DFT (r2SCAN) predicts that NiCuZn2 (110) (space group Pmmm, orthorhombic) (8.4 Å thick) has a calculated band gap of 0.00 eV.
PBE+D3(BJ) gives a neutral zinc-on-copper antisite in CuZnCl4 (space group P-4m2, tetragonal) (simulation box of 24 atoms) a mean outward shift of the defect site's first shell of neighbours of 0.037 Å and a largest shift of a host atom of 0.042 Å.
LDA+SOC predicts that a sheet of TaWTe4 has a calculated band gap of 0.00 eV.
DFT (r2SCAN) gives the (100) surface of Ti2Mo2CN (space group Imm2) (4.2 Å film) a work function of 3.77 eV.